First-principles data

When the gas-phase dissociative electron attachment e⁻ + GaMe2(NC4H8) → GaMe(NC4H8)⁻ + CH3 (ligand: pyrrolidino) is calculated with r²SCAN-D4//ωB97X-D3(BJ) (remark: not checked against measurements), the thermochemical threshold at 0 K is 1.80 eV.

When the reaction GaBrI(g) + e⁻ → GaBr⁺(g) + I(g) + 2e⁻ is calculated with PBE0-D3(BJ)//ωB97X-D3(BJ) (remark: not checked against measurements), the thermochemical threshold at 0 K is 10.61 eV.

When the gas-phase ion-pair formation e⁻ + C2F5Cl → C2F5⁺ + Cl⁻ + e⁻ (parent molecule: chloropentafluoroethane) is calculated with B2GP-PLYP-D3(BJ)//ωB97X-D3(BJ) (remark: not checked against measurements), the thermochemical threshold at 0 K is 9.27 eV.

We ran PBE0-D3(BJ)//ωB97X-D3(BJ) on the gas-phase dissociative ionization e⁻ + In(vinyl)2 → In(vinyl) + C2H3⁺ + 2 e⁻ (remark: not checked against measurements) and found that its thermochemical threshold at 0 K is 10.10 eV.

We ran r²SCAN-D4//ωB97X-D3(BJ) on the gas-phase ion-pair formation e⁻ + SiCl(NHMe) → SiCl⁻ + NHMe⁺ (rearranged) + e⁻ (remark: not checked against measurements) and found that its thermochemical threshold at 0 K is 8.90 eV.

We ran B2GP-PLYP-D3(BJ)//ωB97X-D3(BJ) on the ionizing collision of an electron with a free SiH3OO molecule producing SiH3O + O⁺ + 2e (parent molecule: silylperoxyl radical) (remark: not checked against measurements) and found that its thermochemical threshold at 0 K is 16.17 eV.

When the PH2⁻ + SH channel of dissociative attachment to PH2(SH) in the gas phase is calculated with ωB97M-V//ωB97X-D3(BJ) (remark: not checked against measurements), the thermochemical threshold at 0 K is 1.61 eV.

When the gas-phase dissociative ionization e⁻ + InH(OMe)2 → In(OMe)2 + H⁺ + 2 e⁻ is calculated with CCSD(T)//ωB97X-D3(BJ) (remark: not checked against measurements), the thermochemical threshold at 0 K is 16.52 eV.

When the formation of the GeF⁺/I⁻ ion pair in electron collisions with free GeFI molecules is calculated with CCSD(T)//ωB97X-D3(BJ) (remark: not checked against measurements), the thermochemical threshold at 0 K is 7.36 eV.

When the ionizing collision of an electron with a free WO2Br2 molecule producing WOBr2 + O⁺ + 2e is calculated with PBE0-D3(BJ)//ωB97X-D3(BJ) (remark: not checked against measurements; a ground state's spin is unsure), the thermochemical threshold at 0 K is 20.70 eV.

When the gas-phase electron-impact dissociative ionization Pt(OH)2 + e⁻ → OH⁺ + Pt(OH) + 2e⁻ is calculated with PBE0-D3(BJ)//ωB97X-D3(BJ) (remark: not checked against measurements; a ground state's spin is unsure), the thermochemical threshold at 0 K is 16.46 eV.

We ran PBE0-D3(BJ)//ωB97X-D3(BJ) on the ZrCl4⁻ + PH3⁺ ion-pair channel of gas-phase ZrCl4(PH3) under electron impact (remark: not checked against measurements) and found that its thermochemical threshold at 0 K is 8.59 eV.

When the dissociative attachment of a free electron to CHFBrI (gas phase, products CHFBr⁻ and I) is calculated with CCSD(T)//ωB97X-D3(BJ) (remark: not checked against measurements), the thermochemical threshold at 0 K is 0.68 eV.

When the ionizing collision of an electron with a free GeF4(OH2) molecule producing GeF3(OH2) + F⁺ + 2e is calculated with ωB97M-V//ωB97X-D3(BJ) (remark: not checked against measurements), the thermochemical threshold at 0 K is 22.57 eV.

We ran ωB97M-V//ωB97X-D3(BJ) on the dissociative attachment of a free electron to MoCl2I (gas phase, products MoClI⁻ and Cl) (remark: not checked against measurements) and found that its thermochemical threshold at 0 K is 1.23 eV.

We ran CCSD(T)//ωB97X-D3(BJ) on dissociative electron attachment to gas-phase CrOCl3 yielding Cl⁻ and CrOCl2 (remark: not checked against measurements; some of this molecule's thresholds have a large triples correction) and found that its thermochemical threshold at 0 K is -1.17 eV.